First-principles data

CeZnAsN (space group P4/nmm) | hybrid DFT (HSE06) | calculated band gap 0.8 eV
Ca$_{2}$CoMnSi$_{2}$O$_{10}$ (space group P-1) | hybrid DFT (HSE06) | calculated band gap 2.0 eV
ScTaCo$_{2}$Sb$_{2}$ (space group I-42d) | hybrid DFT (HSE06) | calculated band gap 1.5 eV
Cs$_{3}$ZnCl$_{5}$ (space group I4/mcm) | hybrid DFT (HSE06) | calculated band gap 5.8 eV
Se3S (space group C2) | hybrid DFT (HSE06) | calculated band gap 1.9 eV
KAgCO$_{3}$ (space group Ibca) | hybrid DFT (HSE06) | calculated band gap 3.8 eV
Ti$_{3}$B$_{8}$O$_{6}$N$_{8}$ (space group P3) | DFT (r2SCAN) | calculated band gap 0.8 eV
Mo$_{4}$Pd$_{3}$Au (space group P4mm) | DFT (PBEsol) | calculated band gap 0.0 eV
Cs$_{2}$ZnSi$_{4}$ (space group Fddd) | hybrid DFT (HSE06) | calculated band gap 1.8 eV
Na5Nd4Cu(BO3)6 (space group Cm) | hybrid DFT (HSE06) (remark: 4f levels left out) | calculated band gap 4.5 eV
AgCdBeAlS$_{4}$ (space group I-4) | r2SCAN+rVV10 | calculated band gap 2.5 eV
LiCdInS$_{3}$ (space group C2/m) | HSE06+D3 | calculated band gap 2.4 eV
Cs3K(TeO3)2 (space group P-1) | r2SCAN+rVV10 | calculated band gap 3.7 eV
CeGe7O16 (space group C2, #5) | hybrid DFT (HSE06) | calculated band gap 4.4 eV
BaSb2Te4 (space group Cmcm) | hybrid DFT (HSE06) | calculated band gap 0.4 eV
W$_{8}$Sb$_{3}$As$_{3}$Se$_{16}$ (space group P3) | hybrid DFT (HSE06) | calculated band gap 1.3 eV